Computed values

| formula | symmetry | method | remark | result |
|---|---|---|---|---|
| Na4CuNi3O8 | C2/m | r2SCAN+U | the magnetic order is undecided | magnetization M 0.00 μB/atom |
| cubic ZrFeSb | F-43m, #216 | GGA-PBE | - | formation energy from the elements -0.45 eV/atom |